DFT results

According to r2SCAN+D4, Hf$_{2}$SeBr$_{2}$(0001) [P6$_{3}$/mmc, No. 194] has an E$_{surf}$ of 0.11 J/m^2.
According to DFT-r2SCAN, Mo3TcC2 [Pc] has an enthalpy of formation of -0.08 eV atom⁻¹.